SnGeSiO<sub>6</sub> (P312, No. 149), under biaxial strain of -1.5% in the (0001) plane by DFT (PBEsol) -> static dielectric constant 12
Zr<sub>2</sub>WGe<sub>2</sub>Si<sub>4</sub> (C222, No. 21) by PET-MAD-S 1.6 (machine-learned potential) -> volume 16 Å³ per atom
YScV<sub>2</sub>O<sub>8</sub> (I-4, No. 82) by DFT (PBEsol) (remark: without LO-TO splitting) -> highest zone-center phonon 826 cm⁻¹
MgZn4Se4Te (Cm) by PET-OMAD-S (machine-learned potential) -> bulk modulus 55 GPa
ordered Rb<sub>0.5</sub>K<sub>0.5</sub>CdSb (P-3m1, No. 164) by PET-OMAD-S (machine-learned potential) -> shear modulus (Hill average) 15.35 GPa, Young's modulus (Hill average) 37.62 GPa, elastic constant C11 73.75 GPa, elastic constant C12 27.17 GPa, elastic constant C13 6.79 GPa, elastic constant C33 21.69 GPa
Y<sub>5</sub>Pb<sub>2</sub>O<sub>12</sub> (C2/m, No. 12), in the Y<sub>5</sub>Ge<sub>2</sub>O<sub>12</sub> lattice by MACE-MPA-0 (machine-learned potential) -> lowest optical phonon at the zone centre (negative if imaginary) 46.45 cm⁻¹
LaAl<sub>2</sub>Si<sub>2</sub> (P-3m1, No. 164), under biaxial strain of +3% in the (0001) plane by HISS -> volume 22 Å³ per atom
Hf2CrN (Immm) by DFT (PBEsol) -> lowest optical phonon at the zone centre (negative if imaginary) 123.5 cm⁻¹